Calculated properties

AlNi7Ca2P3 in I-4m2
functional: DFT-r2SCAN
partial DOS of Ca 3d states at EF per eV and Ca atom: 0.16
partial DOS of Ni 3d states at EF per eV and Ni atom: 0.60
partial DOS of Al 3p states at EF per eV and Al atom: 0.25
partial DOS of P 3p states at EF per eV and P atom: 0.33

Ni2PdSe4 in Fd-3m
functional: DFT-r2SCAN
partial DOS of Ni 3d states at EF per eV and Ni atom: 0.45
partial DOS of Pd 4d states at EF per eV and Pd atom: 0.40
partial DOS of Se 4p states at EF per eV and Se atom: 0.40

Mg6Ba2Si3 in P-62m
functional: DFT-r2SCAN
partial DOS of Ba 5d states at EF per eV and Ba atom: 0.74
partial DOS of Si 3p states at EF per eV and Si atom: 0.42

ZnNi3Zr2 in P6_3/mmc
functional: DFT-r2SCAN
partial DOS of Zr 4d states at EF per eV and Zr atom: 1.58
partial DOS of Ni 3d states at EF per eV and Ni atom: 0.75
partial DOS of Zn 3d states at EF per eV and Zn atom: 0.022